AlZnIr2 (P4/mmm, No. 123); vdW-DF3-opt2; lowest optical phonon at the zone centre (negative if imaginary) 105.7 cm⁻¹